DFT results

HSE06 run on ordered Hf₀.₂Ti₀.₈C (I4/m) finished: density of states within about 0.4 eV of the Fermi energy = 0.099 states/eV per atom
r²SCAN run on hafnium iron germanide HfFe₄Ge₂ (P4₂/mnm) finished: length of lattice vector a = 7.001 Å, c-axis lattice parameter = 3.992 Å
PBEsol run on YBO2Se (Cmc21), (100) surface, 5.6 Å film finished: EA = 2.18 eV
PET-OMat-S (machine-learned potential) run on sodium indium rhodium selenide Na₄InRh₃Se₈ (R3̄m) finished: Debye characteristic temperature from elastic data = 255.2 K